DFT results

Within HSE, a Na-on-Co substitution in L10 PtCo (1 of 16 replaced) (remark: doubtful: the run may have ended in a false, metastable or unconverged electronic or spin state) is found to have a net spin magnetisation per cell of 37.98 μ_B.

Sc substituting for Sn (Sc_Sn) in O₄SnSr₂ (Cmce) (16.7% Sc) was studied in LDA, where its net spin magnetisation per cell equals 1 μ_B and its maximum site-projected spin moment equals 0.194 μ_B.

Within r²SCAN, Co substituting for Ni (Co_Ni) in Cu₃Ni (I4/mmm) (1 in 8) (remark: doubtful) is found to have a net spin magnetisation per cell of 1.77 μ_B.

A neutral Mo vacancy (next to 6 S) in Mo3S3Se2Te (P3m1) (36-atom cell) was studied in r2SCANh (remark: doubtful: the moment doesn't fit the electron count, so bands are partly filled on this k-mesh), where its net spin magnetisation per cell equals 1 μ_B and its maximum site-projected spin moment equals 0.283 μ_B.

A neutral vacancy on the S sublattice (V_S) in AsSU (P4/nmm) (24-atom cell) was studied in HSE, where its net spin magnetisation per cell equals 18.9 μ_B and its maximum site-projected spin moment equals 2.305 μ_B.

Within r2SCAN+D3(BJ), As substituting for Si in ilmenite-type ZnSiO3 (R-3) (1 in 8) is found to have a net spin magnetisation per cell of 1 μ_B and a maximum site-projected spin moment of 0.259 μ_B.

Within r2SCAN+rVV10, Mo substituting for vanadium (Mo_V) in MgO₃V (Cmcm) (1 in 6) is found to have a net spin magnetisation per cell of 5 μ_B and a maximum site-projected spin moment of 0.804 μ_B.

Within GGA-PBEsol, Cr substituting for Si (Cr_Si) in β-O₇Si₂Y₂ (C2/m) (25% Cr) is found to have a net spin magnetisation per cell of 2 μ_B and a maximum site-projected spin moment of 1.515 μ_B.

Mo substituting for Ni (Mo_Ni) in 2H-BaNiO₃ (P6₃/mmc) (1 in 6) was studied in r²SCAN, where its net spin magnetisation per cell equals 2 μ_B and its maximum site-projected spin moment equals 0.776 μ_B.

Within GGA-PBEsol, a neutral vacancy on the Pb sublattice (V_Pb) in CdPbRb₂ (Cmcm) (32-atom cell) (remark: doubtful: the moment doesn't fit the electron count, so bands are partly filled on this k-mesh) is found to have a net spin magnetisation per cell of 0.500 μ_B and a maximum site-projected spin moment of 0.023 μ_B.

Mo substituting for W (Mo_W) in Ba₂MnO₆W (I4/mmm) (1 in 4) was studied in GGA-PBEsol (remark: not the ground state; doubtful: the moment doesn't fit the electron count, so bands are partly filled on this k-mesh), where its net spin magnetisation per cell equals 18.41 μ_B and its maximum site-projected spin moment equals 3.944 μ_B.

A neutral Zn-on-Co antisite in ZnCo2O4 (Fd-3m) (28-atom cell) was studied in SCAN+rVV10, where its net spin magnetisation per cell equals 1 μ_B and its maximum site-projected spin moment equals 0.179 μ_B.